With r2SCAN molecular dynamics, we obtain for the recoil ejection of H from the surface of initially bare β-Si3N4(10-10), then modified (added HF: 0.8 per nm²) (one trajectory with 4.832 eV imparted along the outward normal to H lying 1.33 Å below the uppermost atom and held to the surface by 1 H-N bond, 1.32 nm² surface cell at 0 K) a maximum restoring force on the H atom of 5.13 eV/Å, a height gained by the hydrogen atom at the force maximum of 0.53 Å, an emission angle with respect to the normal at the moment the hydrogen escapes the surface of 61 deg, an in-plane E_k of the H recoil as it escapes the surface of 0.39 eV, a kinetic energy E_k of the slab as the hydrogen atom comes free of the surface of 0.14 eV and a maximum slab-atom displacement d_max as the H clears the surface of 0.15 Å.